DFT results

| Crystal | Space group | Case | Functional | Remark | Result |
|---|---|---|---|---|---|
| Ba2CaCdTi2Se8 | Pm | - | r²SCAN | - | hole mass (harmonic mean over directions) 1.247 m_e |
| BaSrSn2F12 | R-3m | - | r²SCAN | doubtful: the cell and its end members may not have kept one structure | energy of mixing from BaSnF6 and SrSnF6 in the R-3m structure -0.427 meV/atom |
| PtPd4Se8 | R-3m | neutral Pt vacancy, 52-atom cell, from the pure elements | HSE | doubtful: it includes the strain energy of another functional's geometry | formation energy 0.15 eV |
| monoclinic Y₂IrSi₂ (010) surface | C2/m | 6.3 Å thin film | HISS | - | work function 3.83 eV |